{"compound": "HfWC", "space_group": "Pnma", "method": "MACE-MPA-0 (machine-learned potential)", "wavenumber of the lowest-lying optical phonon at the Brillouin zone centre (negative if imaginary) [cm⁻¹]": 48.46}
{"compound": "InAlPAs", "space_group": "P3m1", "system": "biaxial ε∥ = -1.6%, (0001) plane", "method": "PBE", "wavenumber of the lowest-lying optical phonon at the Brillouin zone centre (negative if imaginary) [cm⁻¹]": 64.13}
{"compound": "Ca₃AsSb", "space_group": "Pmm2", "method": "PET-OMAD-S (machine-learned potential)", "wavenumber of the lowest-lying optical phonon at the Brillouin zone centre (negative if imaginary) [cm⁻¹]": 69.78}
{"compound": "MgZnAsF", "space_group": "P3m1", "method": "SevenNet-0 (machine-learned potential)", "wavenumber of the lowest-lying optical phonon at the Brillouin zone centre (negative if imaginary) [cm⁻¹]": -82.97}
{"compound": "NiZnGe₂", "space_group": "P-3m1", "system": "same cell size and shape as NiZnSn₂", "method": "PET-OMat-S (machine-learned potential)", "wavenumber of the lowest-lying optical phonon at the Brillouin zone centre (negative if imaginary) [cm⁻¹]": 31.25}
{"compound": "HfSiCSn", "space_group": "P3m1", "method": "PET-MAD-S 1.6 (machine-learned potential)", "wavenumber of the lowest-lying optical phonon at the Brillouin zone centre (negative if imaginary) [cm⁻¹]": -88.63}
{"compound": "AgGaSSe", "system": "ultrathin sheet", "method": "PBE", "wavenumber of the lowest-lying optical phonon at the Brillouin zone centre (negative if imaginary) [cm⁻¹]": 22.34}
{"compound": "Sr₂ZnH₆", "space_group": "I4/mmm", "method": "PET-MAD-S 1.6 (machine-learned potential)", "wavenumber of the lowest-lying optical phonon at the Brillouin zone centre (negative if imaginary) [cm⁻¹]": -326.3}
{"compound": "Na₂LiF₃", "space_group": "P-3m1", "system": "biaxial ε∥ = -1%, (0001) plane", "method": "PBE", "wavenumber of the lowest-lying optical phonon at the Brillouin zone centre (negative if imaginary) [cm⁻¹]": 128.7}
{"compound": "GeSi₇", "space_group": "Cmm2", "method": "Tersoff (force field)", "wavenumber of the lowest-lying optical phonon at the Brillouin zone centre (negative if imaginary) [cm⁻¹]": 129.0}
{"compound": "Hf2Si3Ge5", "space_group": "I-4m2", "method": "PET-MAD-S 1.6 (machine-learned potential)", "wavenumber of the lowest-lying optical phonon at the Brillouin zone centre (negative if imaginary) [cm⁻¹]": -28.84}
{"compound": "Ga2SeS", "system": "sheet", "method": "PET-MAD-S 1.6 (machine-learned potential)", "wavenumber of the lowest-lying optical phonon at the Brillouin zone centre (negative if imaginary) [cm⁻¹]": 62.64}
{"compound": "Se (selenium)", "space_group": "P3₁21", "method": "PBE+D3", "wavenumber of the lowest-lying optical phonon at the Brillouin zone centre (negative if imaginary) [cm⁻¹]": 117.7}
{"compound": "3C-gallium phosphide", "system": "biaxial ε∥ = +2.4%, (001) plane", "method": "MACE-MPA-0 (machine-learned potential)", "wavenumber of the lowest-lying optical phonon at the Brillouin zone centre (negative if imaginary) [cm⁻¹]": 315.8}
{"compound": "SnSiO₄", "space_group": "Cmmm", "method": "PBEsol", "wavenumber of the lowest-lying optical phonon at the Brillouin zone centre (negative if imaginary) [cm⁻¹]": 134.9, "average high-frequency dielectric constant": 4.078}
{"compound": "Ba₂PbSnO₆", "space_group": "P4/mmm", "method": "SevenNet-0 (machine-learned potential)", "wavenumber of the lowest-lying optical phonon at the Brillouin zone centre (negative if imaginary) [cm⁻¹]": 71.92}
{"compound": "Ge₅Si₃", "space_group": "P3m1", "system": "-1.6% [11-20] uniaxial strain", "method": "CHGNet 0.3.0 (machine-learned potential)", "wavenumber of the lowest-lying optical phonon at the Brillouin zone centre (negative if imaginary) [cm⁻¹]": 20.36}
{"compound": "CaSe2", "space_group": "I4/mmm", "system": "+3% uniaxial strain along [001], other dimensions held", "method": "PBEsol+D3", "wavenumber of the lowest-lying optical phonon at the Brillouin zone centre (negative if imaginary) [cm⁻¹]": 25.71}
{"compound": "4H-SiC", "space_group": "P63mc", "system": "-2.4% biaxial strain in the (0001) plane", "method": "non-SCC DFTB (tight binding)", "wavenumber of the lowest-lying optical phonon at the Brillouin zone centre (negative if imaginary) [cm⁻¹]": 208.0}
{"compound": "C15 yttrium dialuminide", "system": "biaxial ε∥ = +1%, (001) plane", "method": "PET-MAD-S 1.6 (machine-learned potential)", "wavenumber of the lowest-lying optical phonon at the Brillouin zone centre (negative if imaginary) [cm⁻¹]": 140.2}
{"compound": "ScTiN₂", "space_group": "P4/mmm", "system": "at 15 GPa", "method": "PET-OMat-S (machine-learned potential)", "wavenumber of the lowest-lying optical phonon at the Brillouin zone centre (negative if imaginary) [cm⁻¹]": 292.3}
{"compound": "LiCuHBr", "space_group": "R3m", "method": "PET-MAD-S 1.6 (machine-learned potential)", "wavenumber of the lowest-lying optical phonon at the Brillouin zone centre (negative if imaginary) [cm⁻¹]": 114.2}
{"compound": "PdCo3", "space_group": "P-6m2", "method": "PET-OMat-S (machine-learned potential)", "wavenumber of the lowest-lying optical phonon at the Brillouin zone centre (negative if imaginary) [cm⁻¹]": 90.49}
{"compound": "NaNO₂ (sodium nitrite)", "space_group": "Imm2", "system": "+1.6% [001] uniaxial strain, lateral dimensions fixed", "method": "MACE-MPA-0+D3(BJ) (machine-learned potential)", "wavenumber of the lowest-lying optical phonon at the Brillouin zone centre (negative if imaginary) [cm⁻¹]": 133.3}
{"compound": "PtCoCuAl", "space_group": "P4mm", "method": "PBE", "wavenumber of the lowest-lying optical phonon at the Brillouin zone centre (negative if imaginary) [cm⁻¹]": 136.7}
{"compound": "Hf₅Nb₂N₇", "space_group": "C2/m", "method": "PET-OMAD-S (machine-learned potential)", "wavenumber of the lowest-lying optical phonon at the Brillouin zone centre (negative if imaginary) [cm⁻¹]": 94.45}
{"compound": "B2 LiAg", "system": "+2% [110] uniaxial strain", "method": "PBEsol", "wavenumber of the lowest-lying optical phonon at the Brillouin zone centre (negative if imaginary) [cm⁻¹]": 330.0}
{"compound": "cubic barium zirconate", "system": "biaxial ε∥ = -0.8%, (110) plane", "experimental value": "unstrained BaZrO3 (Pm-3m): electronic permittivity = 4", "method": "PBE", "wavenumber of the lowest-lying optical phonon at the Brillouin zone centre (negative if imaginary) [cm⁻¹]": 96.22, "average high-frequency dielectric constant": 4.876}
{"compound": "HfAu₂", "space_group": "I4/mmm", "method": "PET-OMat-S (machine-learned potential)", "wavenumber of the lowest-lying optical phonon at the Brillouin zone centre (negative if imaginary) [cm⁻¹]": 96.64}
{"compound": "CaPd₂P₂", "space_group": "I4/mmm", "method": "PBE", "wavenumber of the lowest-lying optical phonon at the Brillouin zone centre (negative if imaginary) [cm⁻¹]": 70.75}
{"compound": "CuAlTe₂ (copper aluminum ditelluride)", "space_group": "P3m1", "system": "biaxial ε∥ = -1%, (0001) plane", "method": "PET-MAD-S 1.6+D3(BJ) (machine-learned potential)", "wavenumber of the lowest-lying optical phonon at the Brillouin zone centre (negative if imaginary) [cm⁻¹]": 40.94}
{"compound": "CsLi₂Sb", "space_group": "Fm-3m", "method": "r2SCAN", "remark": "doubtful", "wavenumber of the lowest-lying optical phonon at the Brillouin zone centre (negative if imaginary) [cm⁻¹]": 63.70}